First-principles data

Calculations on the (11-20) surface of Hf2GaC in P63/mmc (6.5 Å film) with PBEsol yield a surface energy of 2.42 J/m².
Calculations on the (100) surface plane of stannite Cu2HgSiTe4 (6.1 Å thick layer) with PBEsol yield a surface energy of 0.50 J/m².
With HSE06, we obtain for the (100) surface of BaSe2S in P-421m (10.6 Å film) a surface energy of 0.32 J/m².
With HISS, we obtain for the (10-10) surface plane of ScPdP in P-62m, hexagonal (22.6 Å thick layer) (remark: doubtful: it includes the strain energy of another functional's geometry) a surface energy of 1.81 J/m².
With mBEEF, we obtain for the (100) surface plane of Au5BiS4 in P-1, triclinic (12.1 Å thick layer) (remark: doubtful: it includes the strain energy of another functional's geometry) a surface energy of 0.16 J/m².
With PBEsol, we obtain for the (100) surface plane of WPd2 in Immm, orthorhombic (6.9 Å thick layer) a surface energy of 2.79 J/m².
Calculations on the (001) surface plane of V2Ru in Cmcm, orthorhombic (10.5 Å thick layer) with r2SCAN yield a surface energy of 2.95 J/m².
Calculations on the (100) surface plane of HfCoGe in Pnma, orthorhombic (9.6 Å thick layer) with r2SCAN yield a surface energy of 2.29 J/m².
With HSE06, we obtain for the (100) surface plane of V3Ru4Ni in I4/mmm, tetragonal (4.2 Å thick layer) (remark: doubtful: it includes the strain energy of another functional's geometry) a surface energy of 2.78 J/m².
With PBEsol, we obtain for the (010) surface plane of FeCo3Pt in P2_1/m, monoclinic (3.6 Å thick layer) a surface energy of 2.62 J/m².
Calculations on the (100) surface plane of PbSn4S5 in I4, tetragonal (18.3 Å thick layer) with MACE-MPA-0 (machine-learned potential) yield a surface energy of 0.01 J/m².
Calculations on the (100) surface plane of Nb3AsP2 in Fdd2, orthorhombic (3.6 Å thick layer) with PET-OMat-S (machine-learned potential) yield a surface energy of 1.88 J/m².
Calculations on the (110) surface of Fe5Co4Ni in P4/m (8.8 Å film) with EAM (force field) yield a surface energy of 1.98 J/m².
Calculations on the (11-20) surface plane of Y2NiAs2 in P6_3/mmc, hexagonal (6.1 Å thick layer) with r2SCAN yield a surface energy of 1.51 J/m².
Calculations on the (11-20) surface of BaPdP in P63/mmc (4.2 Å film) with r2SCAN yield a surface energy of 0.84 J/m².
With WC, we obtain for the (0001) surface plane of MoRu2 in P6_3/mmc, hexagonal (13.0 Å thick layer) (remark: doubtful: it includes the strain energy of another functional's geometry) a surface energy of 2.41 J/m².
With PET-OMat-S (machine-learned potential), we obtain for the (110) surface plane of Ir2AuZn3 in P4/mmm, tetragonal (8.7 Å thick layer) a surface energy of 1.29 J/m².
With PBEsol, we obtain for the (110) surface of Ti3MoGa2 in P4/mmm (11.3 Å film) a surface energy of 2.07 J/m².
With HSE06, we obtain for the (010) surface of Ta5Mo3 in C2/m (6.4 Å film) (remark: doubtful: it includes the strain energy of another functional's geometry) a surface energy of 3.44 J/m².
Calculations on the (010) surface plane of Pb3SSe2 in P2_1/m, monoclinic (8.5 Å thick layer) with PBEsol yield a surface energy of 0.36 J/m².
Calculations on the (11-20) surface plane of RuRh2Co in R-3m, rhombohedral (5.3 Å thick layer) with r2SCAN (remark: doubtful) yield a surface energy of 2.59 J/m².
Calculations on the (100) surface of SnS in I4/m (5.5 Å film) with r2SCAN yield a surface energy of 0.08 J/m².
Calculations on the (110) surface plane of VRuRhZn in F-43m, cubic (4.2 Å thick layer) with r2SCAN yield a surface energy of 2.28 J/m².
Calculations on the (110) surface plane of Ni4AgAl5 in P4/mmm, tetragonal (8.1 Å thick layer) with MACE-MPA-0 (machine-learned potential) yield a surface energy of 1.37 J/m².